Simulation summary

When a regular Ga-O bond near the interface of Al2O3 on Ga-terminated GaAs(001) (0.6 Å into the amorphous Al2O3 from interface 1, the upper cation-terminated (001) face of GaAs against Al2O3, total charge 0, reaction: Ga-O + H2 → Ga-H + H-O) is calculated with HSE06 (remark: one path at one site in one model; not checked against measurements), the forward barrier is 0.94 eV, the reverse barrier is 0.50 eV and the reaction energy (final less initial state) is 0.44 eV. We ran r²SCAN on interstitial H in amorphous In-Ga-Zn oxide (In:Ga:Zn = 1:1:4) (charge -1, with H bonded to In at 1.83 Å, In at 2.06 Å, Zn at 2.16 Å, and 2.34 Å from the nearest O) (remark: a learned potential made the glass; this method's wavenumbers just missed their lab check) and found that its highest harmonic wavenumber of H is 1494 cm-1 and its Bader charge of H is -0.46 e. We ran ωB97M-V//r2SCAN+rVV10 on BuNH2 adsorbed on α-cristobalite SiO2(101) with 4.9 single silanols per nm² (molecular adsorption, coverage 0.61 nm⁻²) (remark: the same calculation in r2SCAN+rVV10 missed its lab check) and found that its adsorption energy (negative if bound) is -0.97 eV. When the reaction F* + BF2* → BF3 (ligand's removal by a reducing agent's fragment; following BF3 → BF2* + F*; the grafted B is bonded to two W of the surface) on W(110) surface, no adsorbates or surface termination groups (periodic surface cell, 1.13 nm²) is calculated with RPBE//r2SCAN+rVV10 (remark: not checked against measurements; a higher saddle may lie on the way), the overall barrier (largest rise from any state to a later one, desorption included) is 0.17 eV. We ran r2SCAN + T-matrix and Boltzmann transport on B-site In (In_B) in zinc blende BP (neutral point defects, number density 1·10²⁰ cm⁻³) (remark: this method missed its lab check) and found that its mean phonon-defect scattering rate (1.5 THz) is 0.62 ns⁻¹, its mean phonon-defect scattering rate (2 THz) is 2.9 ns⁻¹, its mean phonon-defect scattering rate (3 THz) is 120 ns⁻¹, its mean phonon-defect scattering rate (4 THz) is 250 ns⁻¹, its mean phonon-defect scattering rate (6 THz) is 60 ns⁻¹ and its mean phonon-defect scattering rate (8 THz) is 120 ns⁻¹. When 4H-structured PrScO3 (space group P31c, zero stress) is calculated with r2SCAN+rVV10 (remark: not checked against measurements; the 4H hexagonal cell's phonons weren't tested), the mean bond length of Pr is 2.432 Å, the effective coordination number of Pr is 5.7, the mean bond length of Sc is 2.097 Å and the effective coordination number of Sc is 5.8. We ran r2SCAN+rVV10 on the 180° domain wall on (11-20) in R3c LiTaO3 (the Y wall, at -3% biaxial strain across the polar axis) (remark: not checked against measurements) and found that its calculated band gap (of a single domain, on the supercell's k-mesh) is 4.5 eV, its calculated band gap (with the walls, on the supercell's k-mesh) is 4.1 eV, its valence band edge relative to a single domain's is 0.05 eV and its conduction band edge relative to a single domain's is -0.32 eV. We ran CCSD(T)//ωB97X-D3(BJ) on dissociative ionization of gaseous Ge(O)H into GeO + H⁺ + 2 e⁻ by electron impact (remark: not checked against measurements) and found that its thermochemical threshold energy at 0 K is 14.17 eV. When the reaction Cl* + H* → HCl(g) (recombinative desorption) at facing atoms of two dimer rows (Ge-Cl and Ge-H) on otherwise adsorbate-free Si(001)-(2×1) (periodic surface cell, 2.36 nm²) is calculated with transition-state theory on HSE06-D3(BJ)//r2SCAN+rVV10 (remark: r2SCAN+rVV10 missed its lab check on barriers; a state with two lone dangling bonds may have a lower, spin-polarized form; the products lie above the transition state), the log10 of the rate constant of crossing the barrier in s⁻¹ (400 °C) is 3.0, the log10 of the rate constant of crossing the barrier in s⁻¹ (600 °C) is 5.4, the log10 of the rate constant of crossing the barrier in s⁻¹ (800 °C) is 6.9 and the log10 of the rate constant of crossing the barrier in s⁻¹ (1000 °C) is 8.0. When wurtzite GaN with 16.7% Lu on the cation sublattice (stress-free, Ga40Lu8N48 SQS supercell, one configuration) is calculated with LDA (remark: not checked against measurements), the static permittivity perpendicular to c (at fixed strain) is 10.27 and the static permittivity along c (at fixed strain) is 11.88. When surface-bound CH3CHC on silicon-terminated TaSi2(10-12) is calculated with rev-vdW-DF2, the shortest bond from adsorbate C to surface Si is 1.82 Å, the shortest bond from adsorbate C to surface Ta is 2.21 Å, the longest C-C bond length within the adsorbate is 1.51 Å and the C-H bond length within the adsorbate is 1.10 Å. We ran RPBE on r2SCAN+rVV10 geometries on one Hf atom on free-standing monolayer 1T-PtS2 with two S vacancies, one in each face and as close as they can be (remark: not checked against measurements; may not be converged; the empty opening is metastable; a trap on the path costs more to leave; leaving the opening costs more) and found that its barrier to pass through the sheet from where it lands is 0.24 eV. We ran optB88-vdW//rev-vdW-DF2 on MoOBr4* → MoBr4* + O* on the Si-terminated tetragonal MoSi2(112) surface (remark: this method puts whole depositions too far uphill; the surface itself rearranges) and found that its reaction energy (each species adsorbed separately) is -0.18 eV. We ran PBEsol on Zr-site C (C_Zr) in baddeleyite (ZrO2) (uncharged defect, carbon relaxed away from the ideal site, effectively an interstitial with an adjacent vacancy) and found that its on-site force constant of C (softest direction) is 21.6 eV/Å², its on-site force constant of C (intermediate direction) is 61.0 eV/Å² and its on-site force constant of C (stiffest direction) is 75.1 eV/Å². We ran PBEsol at r2SCAN's lattice on Al-site Mg adjacent to a H interstitial (Mg_Al–H_i) in alpha-Al2O3 (q = 0, point group C1) and found that its bond length H-O (at the defect) is 1.026 Å and its distance H···O (to the nearest acceptor that the defect's H faces) is 1.652 Å. We ran PBEsol ΔSCF on r2SCAN+rVV10 geometries on a surface Ni atom (bonded to 5 Si, and to Ni of the adsorbate; 0.1 Å below the adsorbate-free surface's top heavy atom) beside reacted Ni(CO)4 (split into C3NiO3 (on Ni and Si) and CO (on Ni)) on pristine NiSi(010) in the Pnma setting with b as the smallest lattice parameter (θ = 0.89 nm⁻²) (remark: its lab check passed, but had no case like this; the thin slab distorts; the surface is metastable, as it has a lower form; other products may be lower) and found that its core-level Ni 2p3/2 binding-energy shift (relative to the substrate's own line) is -0.69 eV. When an In atom (bonded to 6 O; 3.51 Å from the defect) at interstitial H (charge +1; as a hydroxyl; nearest metals In at 2.5 Å, In at 2.7 Å, Zn at 2.8 Å, In at 2.9 Å and In at 3.0 Å) in amorphous 5:1:3 indium-gallium-zinc oxide is calculated with r²SCAN (remark: not checked against measurements; a learned potential made the glass; without the cell's charged background, about 0.2 eV higher per unit of positive charge; with the core hole its sign may differ), the initial-state In 1s binding-energy shift (relative to its element's mean in the defect-free film) is -0.01 eV and the initial-state In 1s binding-energy shift (relative to the same atom without the defect) is 0.02 eV. When a single gas-phase pair of neutral Ne and Al atoms (lowest-lying state found, measured from the free-atom dissociation limit) is calculated with scalar-relativistic ωB97M-V (remark: not checked against measurements), the interaction energy (0.4 Å apart) is 634.2 eV, the interaction energy (0.45 Å apart) is 466.3 eV, the interaction energy (0.5 Å apart) is 354.6 eV, the interaction energy (0.6 Å apart) is 225.9 eV, the interaction energy (0.7 Å apart) is 149.0 eV and the interaction energy (0.8 Å apart) is 88.41 eV. When Mo-site K (K_Mo) in molybdenite (MoS2) (No. 194) is calculated with DD-RSH-CAM (remark: not converged with the cell's size), the transition level above valence band (0/-1) is 0.31 eV and the transition level below conduction band (0/-1) is 1.15 eV. When an O vacancy (V_O) in rutile SnO2 (No. 136) (charge +2, atom: O with 3 Sn at 2.02 to 2.21 Å, 2.5 Å from the defect) is calculated with HSE06 ΔSCF on r2SCAN geometries (remark: such values missed their lab check), the core-level O 1s binding-energy shift (relative to the perfect crystal) is 1.31 eV. We ran HSE06 on an O atom (bonded to 3 Al at 1.78 to 2.01 Å and 1 Hf at 2.66 Å; 2.4 Å from the defect's centre; 1.5 Å into the amorphous Al2O3 from the interface) at an O vacancy (charge 0; 0.3 Å into the amorphous Al2O3 from the interface) in a stack of a-HfO2/a-Al2O3 stack (remark: one small model of the interface) and found that its intrinsic-atomic-orbital (IAO) charge of O (ground state) is -0.89 e. When the gas-phase dissociative ionization e⁻ + Hf(OMe)4(PH3) → Hf(OMe)3(PH3)⁺ + OCH3 + 2 e⁻ is calculated with ωB97M-V//ωB97X-D3(BJ) (remark: not checked against measurements), the thermochemical threshold energy at 0 K is 9.49 eV. When the first transition state in SiGe hydrolysis in liquid water, modeled as Si-Ge bond breaking in the SiH2(OH)-Ge(GeH3)3 cluster (3 further explicit waters, in pure water, direct path with no adduct; at this point: Si-O forms, Si-Ge breaks and H transfer) is calculated with B3LYP-D4/C-PCM, the Si-Ge distance (bond to the leaving group) is 3.209 Å, the magnitude of the imaginary frequency is 160 cm-1, the Si-O distance (forming bond) is 1.717 Å and the angle between the forming bond and the bond to the leaving group is 175 degrees. When tetrakis(dimethylamido)hafnium adsorbed on a full inhibitor layer of acetylacetone (enol) (bound by Hacac + OH* → C5H7O2* + H2O; 3.3 per nm²), less one molecule per cell, on amorphous HfO2 surface with an OH density of 6.7 nm⁻² (simulation cell cross-section 1.19 nm²) is calculated with r2SCAN+rVV10 (remark: one patch of a glass that a learned potential made), the shortest distance from the molecule's Hf to an inhibitor's H is 3.23 Å, the height of the precursor's Hf above the undisturbed layer's top heavy atom is 1.8 Å and the net Bader charge of the adsorbed molecule is 0.01 e.